DFT results

## rubidium auride [Pm-3m, cubic], substitutional Zn impurity at the Au site (Zn_Au), 1 in every 16 substituted
PET-OMat-S+D3(BJ) (machine-learned potential) results
ΔE_sub: 0.89 eV

## GeSi5N8 [I-4, tetragonal], substitutional Ga impurity at the Si site (Ga_Si) (site 1 of 2), 1 in every 10 substituted
PBE+D3(BJ) results
remark: doubtful: it includes the strain energy of another functional's geometry
ΔE_sub: 2.65 eV

## HfTa2C3 [Immm, orthorhombic], substitutional B impurity at the C site (B_C) (site 1 of 2), biaxially strained by -1.5% in the (001) plane ({110} in cubic notation), substituted fraction 1/15
LDA results
ΔE_sub: 0.46 eV

## ZrTiTe4 [P2/m], Al substituting for Ti, 1 in 4
PBE+D3(BJ) results
ΔE_sub: 1.71 eV

## VFeB2 [Amm2], Cu substituting for Fe, 1 in 7
PBE results
ΔE_sub: 1.54 eV

## CoNi3Si8 [Pmmm, orthorhombic], substitutional Ga impurity at the Si site (Ga_Si) (next to 4 Ni), 1 in every 16 substituted
PBEsol results
ΔE_sub: -0.01 eV

## ZnSiSb2 [R3m, rhombohedral], substitutional Ag impurity at the Zn site (Ag_Zn), 1 in every 7 substituted
PET-OMat-S (machine-learned potential) results
remark: doubtful: it includes the strain energy of another functional's geometry
ΔE_sub: 0.69 eV

## HfZrH4 [Imma, orthorhombic], substitutional Nb impurity at the Zr site (Nb_Zr) (site 2 of 2), 1 in every 4 substituted
MACE-MPA-0 (machine-learned potential) results
remark: doubtful: it relaxed to a cell whose proportions differ from the given one's by over 8%
ΔE_sub: 1.11 eV

## CdHgSeTe [R3m, rhombohedral], substitutional Sb impurity at the Se site (Sb_Se), 1 in every 7 substituted
LDA results
remark: doubtful: it includes the strain energy of another functional's geometry
ΔE_sub: 1.48 eV

## calcium selenate [I41/a, tetragonal], substitutional N impurity at the O site (N_O), 1 in every 16 substituted
r2SCAN results
ΔE_sub: 4.62 eV

## BaCaSb4 [Pm, monoclinic], substitutional Bi impurity at the Sb site (Bi_Sb) (site 4 of 4), 1 in every 16 substituted
PBE results
ΔE_sub: 0.10 eV

## Hf2Si3C5 [Cm, monoclinic], substitutional Ta impurity at the Hf site (Ta_Hf) (site 1 of 2), 1 in every 6 substituted
PBE results
remark: doubtful: it relaxed to a cell whose proportions differ from the given one's by over 8%
ΔE_sub: 0.54 eV

## orthorhombic TiNiSi [Pnma, orthorhombic], substitutional Al impurity at the Si site (Al_Si), 1 in every 8 substituted
PBEsol results
ΔE_sub: 1.59 eV

## hexagonal moly disilicide, substitutional Sn impurity at the Mo site (Sn_Mo), 1 in every 9 substituted
PET-MAD-S 1.6 (machine-learned potential) results
ΔE_sub: 6.48 eV

## CuCo2BiO4 [P-1, triclinic], substitutional Pd impurity at the Cu site (Pd_Cu), 1 in every 4 substituted
r2SCAN+rVV10 results
remark: doubtful: it includes the strain energy of another functional's geometry
ΔE_sub: -0.70 eV

## GeSi3 [Pmc21, orthorhombic], substitutional In impurity at the Ge site (In_Ge), 1 in every 8 substituted
r2SCAN results
ΔE_sub: 1.17 eV

## MgZnTe2 [R3m, rhombohedral], substitutional Ag impurity at the Zn site (Ag_Zn) (site 1 of 2), 1 in every 8 substituted
PBE+D3(BJ) results
remark: doubtful: it includes the strain energy of another functional's geometry
ΔE_sub: 1.38 eV

## cubic tin monophosphide, substitutional Bi impurity at the Sn site (Bi_Sn), 1 in every 16 substituted
PBEsol results
ΔE_sub: 0.52 eV

## Zn5S2Se2Te [Imm2], Sb substituting for Se (site 2 of 2), 1 in 6
MACE-MPA-0 (machine-learned potential) results
ΔE_sub: 2.15 eV

## Ga2AlN3 [P63mc, hexagonal], substitutional Si impurity at the Ga site (Si_Ga) (site 1 of 2), 1 in every 12 substituted
r2SCAN results
ΔE_sub: 0.89 eV

## Si7C [R3], Al substituting for C, 1 in 4
r2SCAN results
ΔE_sub: -0.22 eV

## α-tin(II) oxide, substitutional F impurity at the O site (F_O), 1 in every 16 substituted
r2SCAN+rVV10 results
ΔE_sub: 0.06 eV

## cubic potassium trifluoromanganate, substitutional Al impurity at the Mn site (Al_Mn), 1 in every 8 substituted
PBEsol results
remark: doubtful
ΔE_sub: -1.54 eV

## Li3N [P6/mmm], Ni substituting for Li (6-fold site), 1 in 24
PBE results
remark: doubtful: it includes the strain energy of another functional's geometry
ΔE_sub: 1.52 eV